Calculated properties

Formula; Space group; System; Theory; Remark; Result
Sc3S4; I4/mmm; neutral Sc vacancy defect (Vac_{Sc}) (site 2 of 2), 35-atom cell, Sc-rich growth conditions; PBEsol; -; formation enthalpy 3.67 eV
TiBr2; C2/m; sheet, 1 layer; rVV10; -; ionisation energy 4.60 eV
YbCu4Al8; Immm; neutral Al vacancy (14-fold site), 26-atom cell, from the pure elements; HSE06; doubtful: it includes the strain energy of another functional's geometry; formation enthalpy 1.11 eV
Ca4InSb; P4/mmm; Sn substituting for Sb, 1 in 4; PBEsol; -; density of states within about 0.4 eV of the Fermi energy 0.530 states/eV per atom
(010) Ca5ZnO6 surface; C2/m; 14.9 Å thin film; LDA; doubtful: it includes the strain energy of another functional's geometry; surface energy γ 1.62 J m-2
ordered ZrSn0.5Si0.5Te; P-4m2; neutral Zr vacancy defect (Vac_{Zr}), calculated in a cell of 24 atoms; HSE06; -; calculated HOMO-LUMO gap 0.000 eV
CsBeBr3; Cmc21; -; MACE-MPA-0 (machine-learned potential); -; mean atomic volume 37.8 Å³/atom
(100) NaCoF3 surface; Pnma; 5.6 Å thin film; PBEsol+U; not the ground state; calculated energy gap 2.27 eV
(001) ScPdGa surface; Pnma; 15.0 Å thin film; HSE06; -; density of states within about 0.2 eV of the Fermi energy 0.524 states/eV per atom
(100) CuO surface; I4/m; 6.8 Å thin film; HSE06; -; density of states within about 0.2 eV of the Fermi energy 0.448 states/eV per atom
LaTa2Ir2; I4/mmm; neutral Ir antisite on the Ta site (Ir_{Ta}), 25-atom cell, μ_i = μ_i(pure element); r2SCAN; -; formation enthalpy 0.70 eV
(010) ordered Mg0.2Cd0.8Se0.4Te0.6 surface; Cm; 4.5 Å thin film; PBEsol+D3(BJ); -; ionisation energy 5.61 eV
Mg3CrN4; C2/m; -; HSE06; -; "lattice parameter a 9.212 Å; unit cell dimension b 6.959 Å; length of lattice vector c 5.745 Å; ρ 3.265 g/cm3; average nearest-neighbor distance ⟨d_NN⟩ 1.850 Å; β angle of the conventional unit cell 92.02 degrees"
LaRuAsO; P4/nmm; Zr replacing La (Zr_{La}), dopant: Zr, 25%; r2SCAN; -; density of states within about 0.4 eV of the Fermi energy 0.231 states/eV per atom
ZrMo2O8; P-3m1; Pd substituting for Mo, 16.7% Pd; mBEEF; doubtful; calculated largest gap near E_F 1.944 eV
CrMnFeNi5; Immm; -; PBEsol; doubtful; "ρ 8.745 g/cm3; average nearest-neighbor distance ⟨d_NN⟩ 2.459 Å; lattice parameter a 4.919 Å; unit cell dimension b 4.931 Å; length of lattice vector c 7.144 Å; average distance d_avg from Fe to the 12 nearest atoms 2.484 Å"
In6As5Sb; P-4m2; Zn replacing In (Zn_{In}) (site 3 of 3), dopant: Zn, 8.33%; LDA; doubtful; "net spin magnetic moment per cell 0.000 μB; largest atomic spin magnetic moment 0.000 μB"
(010) ordered Cs0.4Li0.6At surface; C2/m; 7.2 Å thin film; HSE06; -; ionisation energy 5.61 eV
NiIn3; P42/mnm; (100) surface, 10.1 Å film; SevenNet-0 (machine-learned potential); -; surface energy γ 0.56 J m-2
ZrTi3S4Se4; -; sheet; GFN1-xTB (tight binding); doubtful: the cell and its end members may not have kept one structure; mixing energy relative to isostructural TiSSe and ZrSSe sheets -42.20 meV atom⁻¹
Ta3Nb2; I4/mmm; neutral Nb-on-Ta antisite (next to 8 Nb), 25-atom cell; HSE06; -; density of states within about 0.4 eV of the Fermi energy 1.135 states/eV per atom
NbVW2O10; C2; -; HSE06; -; largest atomic spin magnetic moment 1.479 μB
La2Pt6Pd2P; Cm; neutral Pt vacancy defect (Vac_{Pt}) (8-fold site), calculated in a cell of 33 atoms; r2SCAN; -; density of states within about 0.4 eV of the Fermi energy 0.455 states/eV per atom
(110) Sc2ZrZn surface; P4/mmm; 6.8 Å thin film; HISS; -; calculated energy gap 0.00 eV